Computed values

Zr4AgZn3 (P4/mmm) by DFT-r2SCAN -> abs. cross section per particle volume (small sphere in water, 400–700 nm) 15 μm²/μm³, abs. cross section per particle volume (small sphere in water, 700–1350 nm) 5.1 μm²/μm³
Ti4C2ON (R-3m, #166) by DFT-r2SCAN -> abs. cross section per particle volume (small sphere in water, 400–700 nm) 21 μm²/μm³, abs. cross section per particle volume (small sphere in water, 700–1350 nm) 9.0 μm²/μm³